Simulation summary

the gas-phase dissociative ionization e⁻ + Ni(acac) → Ni⁺ + acac + 2 e⁻, acac: acetylacetonato
functional: PBE0-D3(BJ)//ωB97X-D3(BJ)
remark: not checked against measurements
thermodynamic threshold energy at 0 K: 11.73 eV